First-principles data

crystal; symmetry; case; functional; remark; result
GeSi2N4; Pm; C substituting for N (site 2 of 8), 6.25% C; LAK; -; "total magnetic moment per cell 1 μB; maximum local spin moment 0.409 μB"
Al4P3As; Cm; neutral As vacancy, 32-atom cell; LDA; -; "total magnetic moment per cell 0.943 μB; maximum local spin moment 0.041 μB"
Co; Fm-3m; neutral Co vacancy, 27-atom cell; PBEsol; doubtful; total magnetic moment per cell 42.75 μB
Ga2NP; #156; neutral vacant phosphorus site (Va_P) (site 1 of 2), 32-atom cell; HSE06; doubtful; total magnetic moment per cell 0.994 μB
Cd2ZnS3; #156; manganese at the zinc position (Mn_Zn), 1 in 4; PBE; -; "total magnetic moment per cell 5 μB; maximum local spin moment 4.169 μB"
CdZn3O4; Pm; Cu substituting for Cd, 1 in 4; PBEsol; -; "total magnetic moment per cell 1.074 μB; maximum local spin moment 0.572 μB"
wurtzite AlN; P63mc; C substituting for N, 1 in 18; LDA; -; "total magnetic moment per cell 0.999 μB; maximum local spin moment 0.269 μB"
Ga5AlN6; #8; neutral vacant gallium site (Va_Ga) (site 4 of 5), 36-atom cell; PBE+D4; -; "total magnetic moment per cell 3 μB; maximum local spin moment 0.696 μB"
ordered W0.5Mo0.5O3; #99; vanadium at the tungsten position, 1 in 4; PBE; doubtful: the cell's symmetry or starting geometry may have kept it from a lower structure; "total magnetic moment per cell 0.108 μB; maximum local spin moment 0.007 μB"
Ge11Si; #1; neutral vacant germanium site (Va_Ge) (site 5 of 11), 24-atom cell; PBE; doubtful; "total magnetic moment per cell 0.101 μB; maximum local spin moment 0.019 μB"
ZnCdGeSiO6; #146; gallium at the silicon position (Ga_Si), 1 in 4; PBE; -; "total magnetic moment per cell 0.999 μB; maximum local spin moment 0.076 μB"
ordered W0.25Mo0.75Te2; #187; neutral vacant tellurium site (Va_Te) (site 1 of 4), 36-atom cell; LDA; -; "total magnetic moment per cell 1.999 μB; maximum local spin moment 0.649 μB"
Zr3GeO8; #121; neutral vacant zirconium site (Va_Zr) (4-fold site), 24-atom cell; PBE; -; total magnetic moment per cell 4 μB
ordered GeS0.25Se0.75; #6; aluminum at the germanium position (Al_Ge) (site 4 of 4), 6.25% Al; rev-vdW-DF2; -; "total magnetic moment per cell 1 μB; maximum local spin moment 0.133 μB"
SrMn2O4; C2/c; Fe substituting for Mn (site 1 of 2), 1 in 8; PBE; -; "total magnetic moment per cell 1 μB; maximum local spin moment 2.967 μB"
rock-salt BaS; Fm-3m; neutral Li interstitial, 32-atom cell; PBEsol; doubtful; "total magnetic moment per cell 0.000 μB; maximum local spin moment 0.000 μB"
ordered In0.2Al0.8N; #160; neutral vacant nitrogen site (Va_N) (site 1 of 5), 40-atom cell; PBEsol; doubtful; "total magnetic moment per cell 0.241 μB; maximum local spin moment 0.023 μB"
CoNiTi2O6; R3; Al substituting for Co, 1 in 4; r2SCAN; -; "total magnetic moment per cell 16 μB; maximum local spin moment 2.430 μB"
GaAl5Sb6; #6; neutral vacant antimony site (Va_Sb) (site 5 of 6), 24-atom cell; PBE+D3; doubtful; "total magnetic moment per cell 0.000 μB; maximum local spin moment 0.000 μB"
zinc-blende GaAs; F-43m; neutral Ga vacancy, 54-atom cell; PBE+D3(BJ); doubtful: the moment doesn't fit the electron count, so bands are partly filled on this k-mesh; "total magnetic moment per cell 1.293 μB; maximum local spin moment 0.091 μB"
LiInO2; R-3m; N substituting for O, 1 in 14; PBE; -; "total magnetic moment per cell 1 μB; maximum local spin moment 0.620 μB"
Cd5HgSe2Te4; P3m1; Bi substituting for Se (site 2 of 2), 1 in 6; LDA; doubtful; "total magnetic moment per cell 0.000 μB; maximum local spin moment 0.000 μB"
ordered In0.5Al1.5O3; #146; cadmium at the indium position (Cd_In), 1 in 4; LDA; doubtful; "total magnetic moment per cell 0.000 μB; maximum local spin moment 0.000 μB"
NaTlO2; #166; nitrogen at the oxygen position (N_O), 1 in 14; r2SCAN; -; "total magnetic moment per cell 1 μB; maximum local spin moment 0.542 μB"